Simulation summary

- H/Ru(0001) (1 ML, fcc hollow), intact adsorbed CF, surface concentration Γ = 0.99 nm⁻²: r²SCAN on r²SCAN+rVV10 geometries (remark: at best metastable, as a reacted form is lower; a bond of the surface opens) work function with the adsorbate 5.09 eV
- bare Ag(111), adsorbed product of the step H2 → H* + H* (H2 dissociates at a bond to H), coverage 0.87 per nm²: r²SCAN on r²SCAN+rVV10 geometries (remark: the product may have lower forms) work function with the adsorbate 4.51 eV
- bare Pt(111) slab, adsorbed product of the step AlMe2(OiPr) → AlMe(OiPr)* + Me*, surface concentration Γ = 0.94 nm⁻²: r²SCAN on r²SCAN+rVV10 geometries (remark: the program warned about the relaxation's electronic state; the product may have lower forms) work function with the adsorbate 4.83 eV
- bare TiN (100) substrate, reacted SiMeCl3 (split into CH3Cl2Si (on Ti) and Cl (on Ti)), surface concentration Γ = 0.86 nm⁻²: r²SCAN on r²SCAN+rVV10 geometries (remark: other products may be lower) work function with the adsorbate 3.92 eV
- bare C54-TiSi2(001), reacted SiI4 (split into Si (on Si and Ti) and 4 × I (on Ti)), coverage 0.64 per nm²: r²SCAN on r²SCAN+rVV10 geometries (remark: the thin slab distorts; the surface is metastable, as it has a lower form; other products may be lower) work function with the adsorbate 4.98 eV
- bare Pd(111), intact adsorbed iPrOH, coverage 0.95 per nm²: r²SCAN on r²SCAN+rVV10 geometries work function with the adsorbate 4.33 eV
- Mo(110), with half a layer of O in threefold hollows (2×1), reacted Hf(NEtMe)4 (split into C9H24HfN3 (on Mo and O) and C3H8N (on Mo)), coverage 0.55 per nm²: r²SCAN on r²SCAN+rVV10 geometries (remark: other products may be lower) work function with the adsorbate 3.88 eV
- bare Al(111) slab, intact adsorbed Si2Cl6, surface concentration Γ = 0.91 nm⁻²: r²SCAN on r²SCAN+rVV10 geometries (remark: partly dissociated, with a bond stretched by over 18%; at best metastable, as a reacted form is lower) work function with the adsorbate 4.87 eV
- bare W(110) slab, intact adsorbed SiCl4, surface concentration Γ = 0.88 nm⁻²: r²SCAN on r²SCAN+rVV10 geometries (remark: at best metastable, as a reacted form is lower) work function with the adsorbate 4.04 eV
- bare Rh(111), adsorbed product of the step NMe2* → NMe* + CH3* (earlier: NMe2 is adsorbed alone), coverage 1.01 per nm²: r²SCAN on r²SCAN+rVV10 geometries (remark: the product may have lower forms) work function with the adsorbate 4.32 eV